DFT results

[HSE06] beta-Si3N4 in P63/m, Ir on Si's site, charge -1, spin 1, about Cs symmetry, nucleus: Si with 4 N at 1.66 to 1.73 Å, 3.17 Å from the atom with the most spin (remark: the ground state is unsure; the isotropic part lacks core polarization): smallest-magnitude principal value of the ²⁹Si hyperfine tensor = -0.68 MHz, median-magnitude eigenvalue of A(²⁹Si) = -2.04 MHz, ²⁹Si principal hyperfine coupling constant of largest magnitude = -2.98 MHz